Within r2SCAN+rVV10+SOC, the Al_Nb defect (site 1 of 2) in hexagonal NbSe2 (P6_3/mmc) (substitution level 1/12) (remark: doubtful: it includes the strain energy of another functional's geometry) is found to have a substitution energy of 1.18 eV. Within GGA-PBEsol, the Al_Zn defect in tetragonal BaZnGe3 (I4mm) (substitution level 1/5) is found to have a substitution energy of 0.06 eV.